SiGe (space group P6$_{3}$/mmc) was studied in optB88-vdW, where its polycrystalline longitudinal sound velocity equals 4.605 km/s, its polycrystalline transverse sound velocity equals 2.344 km/s and its Debye temperature from elastic constants equals 291.4 K.
Within MACE-MPA-0 (machine-learned potential), Sc$_{3}$BSn (space group Pm$\bar{3}$m) (fixed Sc$_{3}$BPb cell) is found to have a polycrystalline longitudinal sound velocity of 5.561 km/s, a polycrystalline transverse sound velocity of 3.620 km/s and a Debye temperature from elastic constants of 431.2 K.
Within MACE-MPA-0 (machine-learned potential), PtNiSi (space group I$\bar{4}$m2) is found to have a polycrystalline longitudinal sound velocity of 4.671 km/s, a polycrystalline transverse sound velocity of 2.144 km/s and a Debye temperature from elastic constants of 297.6 K.
Mo3Ag (space group Pm-3n) was studied in EAM (force field), where its polycrystalline longitudinal sound velocity equals 6.360 km/s, its polycrystalline transverse sound velocity equals 3.385 km/s and its Debye temperature from elastic constants equals 441.6 K.
Cu3Au-type MnNi$_{3}$ was studied in SevenNet-0 (machine-learned potential), where its polycrystalline longitudinal sound velocity equals 5.527 km/s, its polycrystalline transverse sound velocity equals 2.638 km/s and its Debye temperature from elastic constants equals 394.1 K.
Within PET-OMat-S (machine-learned potential), L12 Ni$_{3}$Au is found to have a polycrystalline longitudinal sound velocity of 4.737 km/s, a polycrystalline transverse sound velocity of 2.349 km/s and a Debye temperature from elastic constants of 337.6 K.
Mg$_{3}$ZnO$_{4}$ (space group Pm$\bar{3}$m) was studied in MACE-MPA-0 (machine-learned potential), where its polycrystalline longitudinal sound velocity equals 8.218 km/s, its polycrystalline transverse sound velocity equals 4.826 km/s and its Debye temperature from elastic constants equals 744.5 K.
When Co (Fm-3m) is measured, the Debye temperature is 410 K (cubic). When Co (P63/mmc) is measured, the longitudinal speed of sound is 5.88 km/s (293 K) and the transverse speed of sound is 3000 m/s, or 3 km/s. Within MACE-MPA-0 (machine-learned potential), Co (space group Fm-3m) is found to have a polycrystalline longitudinal sound velocity of 6.215 km/s, a polycrystalline transverse sound velocity of 3.428 km/s and a Debye temperature from elastic constants of 513.0 K.
Within PET-OMat-S (machine-learned potential), HfAg3 (space group Pm-3m) is found to have a polycrystalline longitudinal sound velocity of 3.377 km/s, a polycrystalline transverse sound velocity of 1.246 km/s and a Debye temperature from elastic constants of 157.7 K.
pyrite-type SiP$_{2}$ (space group Pa$\bar{3}$) was studied in PET-OMAD-S (machine-learned potential), where its polycrystalline longitudinal sound velocity equals 8.029 km/s, its polycrystalline transverse sound velocity equals 4.670 km/s and its Debye temperature from elastic constants equals 621.3 K.
CrZrCN (space group P4/mmm) was studied in PBEsol, where its polycrystalline longitudinal sound velocity equals 8.262 km/s, its polycrystalline transverse sound velocity equals 4.867 km/s and its Debye temperature from elastic constants equals 731.1 K.
When GaAs (F-43m) is measured, the longitudinal speed of sound is 5.24 km/s and the transverse speed of sound is 3.35 km/s (300 K). When GaAs (phase not stated) is measured, the Debye temperature is 345 K (listed as high-temperature value). Within LDA, GaAs (space group P6$_{3}$/mmc) is found to have a polycrystalline longitudinal sound velocity of 4.163 km/s, a polycrystalline transverse sound velocity of 1.826 km/s and a Debye temperature from elastic constants of 232.1 K.